Simulation summary

Compound; Space group; System; Theory; Remark; Result
Ca3Gd4O9; R3; -; r2SCAN; -; "energy above the convex hull 143 meV/atom; cohesive energy 6.38 eV/atom; ρ 5.92 g/cm^3"
GaP; -; Au migration by the interstitial mechanism, zinc-blende, charge +1; CCSD(T) embedded in RPA+; In earlier runs, with structures that HSE06 relaxed itself, its barrier was 0.37 eV, so r2SCAN's may not suit this or the later methods; 3D migration barrier 0.50 eV
wurtzite zinc oxide; P6_3mc; fluorine atom occupying an oxygen lattice site adjacent to an indium atom occupying a zinc lattice site; HSE06; -; "pair binding energy (p-type limit, E_F = E_v, > 0 is attractive) -0.77 eV; pair binding energy (E_F = E_v + E_g/2, > 0 is attractive) -0.77 eV; pair binding energy (n-type limit, E_F = E_c, > 0 is attractive) -0.56 eV; pair binding energy (neutral defects, > 0 is attractive) -0.56 eV"
Cu3NbSe2S2; Cmm2; F on Se's site; HSE06; -; "ε(+1/0) − E_v 1.43 eV; E_c − ε(+1/0) 0.89 eV"
Ca2Cu2Ag; C2/c; Ag and Cu on each other's sites, charge: 0; r2SCAN; -; defect formation energy E_form of a closely spaced antisite pair 0.10 eV
ErTeI; Pmmn; -; r²SCAN+rVV10; -; atomic volume 37.0 Å³/atom
ordered Hg0.25Cd0.75Te; P-4m2; tellurium on the cadmium site, site 2f at 0.5 0.5 0.25; r²SCAN+rVV10 with HSE06 band edges; further charges may be stable; "ε(+2/+1) − E_v 0.20 eV; E_c − ε(+2/+1) 0.92 eV; ε(+1/0) − E_v 0.33 eV; E_c − ε(+1/0) 0.79 eV; ε(0/−2) − E_v 0.97 eV; E_c − ε(0/−2) 0.15 eV"
α-germanium telluride; -; magnesium in an interstitial position; DD-RSH-CAM; further charges may be stable; "ε(+2/+1) − E_v 0.56 eV; E_c − ε(+2/+1) 0.00 eV; ε(+1/0) − E_v 0.56 eV; E_c − ε(+1/0) 0.00 eV"
Zn2OS; I-42d; self-trapped hole (STH); r2SCAN; no self-trapped carrier was found; stabilisation energy of the self-trapped state 0.00 eV
Ruddlesden-Popper strontium orthotitanate; -; chlorine atom occupying an oxygen lattice site, site 4e at 0 0 0.16; HSE06; -; "ε(+1/0) − E_v 3.52 eV; E_c − ε(+1/0) 0.00 eV"
HfVO4; I41md; (110) surface, ending in O over O and HfV, from the bulk band edges; HSE06; -; IP 7.36 eV
Sc3In3ZrSe8; R-3m; magnesium atom occupying a scandium lattice site; r²SCAN+rVV10 with HSE06 band edges; -; "ε(0/−1) − E_v 0.00 eV; E_c − ε(0/−1) 0.29 eV"